Computed values

NbInO<sub>4</sub> (C2/m), N-on-O substitution (N<sub>O</sub>), 4i site at (0.25, 0, 0.65), under the growth conditions most favorable for the defect by r²SCAN with HSE06 band edges -> E<sub>form</sub> (E<sub>F</sub> at midgap) 2.31 eV